With r2SCAN on r2SCAN+rVV10 geometries, we obtain for the reaction Si-O + HCl → Si-Cl + H-O of one molecule with one Si-O bond in Si$_4$O$_5$N$_2$ glass (breaking one 1.64 Å bond picked so that both TS and product lie low in energy, where the target Si bonds to 3 O and 1 N and the outgoing O has 2 bonds to Si meeting at 94°) (remark: the same calculation in r2SCAN+rVV10 missed its lab check on reaction energies; a learned potential made the glass) an energy change on reaction, starting from the free gas and the gas-free glass (negative when favoured) of -0.24 eV.
Calculations on a Ga atom (with a share of the trapped electrons; neighbours O at 1.85, 1.85 and 2.00 Å; nearest metal Ga at 2.43 Å; 1.7 Å from the defect) at an O vacancy (charge 0; the missing O was bonded to 1 In and 2 Ga; nearest metals Ga at 1.1 Å, Ga at 1.7 Å, In at 2.6 Å, In at 3.0 Å and Zn at 3.3 Å) in amorphous In-Ga-Zn-O (In:Ga:Zn = 2:1:1) with r2SCAN (remark: such values missed their lab check; a learned potential made the glass) yield a C_Q (e²qQ/h) of ⁷¹Ga of 25.6 MHz and an electric-field-gradient (EFG) asymmetry η of 0.26.
With rev-vdW-DF2//r2SCAN+rVV10, we obtain for the removal of one surface atom as AgO(g) on O adsorbed on clean Ag(111), coverage 4.6 nm⁻² (0.86 nm² supercell) (remark: not checked against measurements; a rebuilt layer, which a real surface needn't reach; an upper bound) a removal energy at the easiest site found, with any ligands taken from the surface of 4.15 eV.
With RPBE//r2SCAN+rVV10, we obtain for the removal of one surface atom as CoI(g) on initially bare CoSi2(111), ending in a Si-Co-Si trilayer, after adsorbing 3.6 I per nm² (1.10 nm² cell) (remark: not checked against measurements; an upper bound) a removal energy at the easiest site found, with any ligands taken from the surface of 5.05 eV.
With r2SCAN-D4/SMD//B3LYP-D4, we obtain for the aqueous cleavage of the Si-O bond of SiH(GeH3)2-OH (a cluster model of SiGe) by HF (3 further explicit waters, etchant at 1 mol/L, associative path) (remark: this method missed its lab check) a Gibbs energy change ΔG for forming the prereaction complex from the separated reactants at 25 °C of 14.5 kJ mol⁻¹, a free energy of TS1 with respect to the isolated reactants at 25 °C (Si–F formation with 2 H transfers) of 49.4 kJ mol⁻¹, a ΔG$_{IM}$ relative to the sum of the isolated reactants (adduct intermediate, T = 25 °C) of 46.1 kJ mol⁻¹, a Gibbs free energy of TS2 (Si–O bond cleavage with 2 H transfers) relative to the separated reactants at 25 °C of 49.9 kJ mol⁻¹ and a G(product complex) − G(separated reactants) at 25 °C of 15.2 kJ mol⁻¹.
With HSE06 on r2SCAN geometries, we obtain for an O atom (bonded to 4 Zn; 3.36 Å from the defect) at interstitial H (charge -1; as a hydroxyl; nearest metals Zn at 2.5 Å, In at 2.7 Å, Zn at 2.7 Å, Zn at 2.8 Å and In at 3.1 Å) in amorphous In-Ga-Zn-O (In:Ga:Zn = 2:1:3) (remark: such values missed their lab check; a learned potential made the glass; metals trap two of the electrons, and in HSE06 such forms are almost never as stable as charge +1; includes a lasting rearrangement of the glass) a C_Q(¹⁷O) of 1.44 MHz.
With PBEsol ΔSCF on r2SCAN+rVV10 geometries, we obtain for a surface N atom (bonded to 3 Al, and to Al of the adsorbate; 1.8 Å below the adsorbate-free surface's top heavy atom) beside the adsorbed product of the step N-AlMe(OiPr)* + N2H4 → N-Al(OiPr)(NHNH2)* + CH4 (earlier: AlMe2(OiPr) monomer binds at N-H and loses Me as CH4) on AlN(10-10) with one NH$_2$ adsorbed at each top-layer Al site and one H at each top-layer N site (surface coverage 1.08 nm⁻²) (remark: its lab check passed, but had no case like this; the product may have lower forms) a BE(N 1s) relative to E$_{vac}$ of the surface prior to adsorption (single-line experimental calibration) of 400.72 eV and a binding energy offset of the nitrogen 1s photoemission peak from the substrate's own peak of -0.22 eV.
Calculations on the reaction O-H* + O-SiHCl2* → (O)2SiHCl* + HCl (later ligand exchange; following O-H* + SiHCl3 → O-SiHCl2* + HCl; the grafted Si is bonded to one O of the surface) on hydroxylated α-Al2O3(0001), with 15.3 bridging OH per nm² (1.37 nm² cell) with rev-vdW-DF2//r2SCAN+rVV10 (remark: not checked against measurements) yield a reaction energy to the separated products at the best site found of 0.42 eV.
With RPBE ΔSCF on r2SCAN+rVV10 geometries, we obtain for a surface Ta atom (bonded to 10 Ta, and to C of the adsorbate; level with the adsorbate-free surface's top heavy atom) beside the adsorbed product of the step AlMe2* → AlMe* + Me* (earlier: AlMe3 monomer dissociates at its bond to Me) on uncovered (110) face of tantalum (surface coverage 0.81 nm⁻²) (remark: its lab check passed, but had no case like this; the product may have lower forms) a Ta 4f7/2 binding energy (referenced to the Fermi level, calibrated to one measured line) of 21.91 eV and a binding energy offset of the tantalum 4f7/2 photoemission peak from the substrate's own peak of 0.34 eV.
Calculations on the (Ti$_\text{Hf}$–F$_\text{O}$) defect complex in HfZrO$_4$ (space group Pc, monoclinic) (ordered alloy, lowest-energy configuration for each charge state) with r2SCAN (remark: the supercell may bias an open shell's anisotropy; not checked against measurements) yield a gradient of formation energy against tensile biaxial strain, (001) plane, charge -1, p-type limit (E$_F$ at VBM) of -5 meV/% and a strain derivative of the defect formation energy under uniaxial tension along [100], charge state -1, Fermi level at the VBM of 24 meV/%.
With RPBE on r2SCAN geometries, we obtain for Os migration by the vacancy mechanism in Ru2Al3 (space group I4/mmm) (on Al's site, paired with a vacancy of Al, rich limits set by the pure elements or spontaneous vacancies, ignoring other compounds) (remark: the same calculation in r2SCAN missed its lab check; an upper bound; diffusion in real samples may be far faster) an activation energy for diffusion including vacancy formation in the ruthenium-rich limit of 2.13 eV and an activation energy for diffusion including vacancy formation in the aluminum-rich limit of 3.26 eV.
With ωB97M-V/SMD//B3LYP-D4, we obtain for the aqueous cleavage of the Si-N bond of SiF3-NHSi(CH3)3 (a cluster model of SiCN) by water (helped by H3PO4) (3 further explicit waters, etchant at 1 mol/L, associative path) (remark: this method missed its lab check; the change with temperature is unreliable; ωB97M-V's Si-N barriers are far below those from measured etch rates) a Gibbs free energy barrier at 80 °C (largest rise from the reactants or any preceding minimum) of 59.7 kJ mol⁻¹, a log10 of the Eyring rate constant per bond (s⁻¹) at 80 °C and 1 M etchant of 4.0, a Gibbs free energy barrier at 160 °C (largest rise from the reactants or any preceding minimum) of 61.0 kJ mol⁻¹ and a log10 of the Eyring rate constant per bond (s⁻¹) at 160 °C and 1 M etchant of 5.6.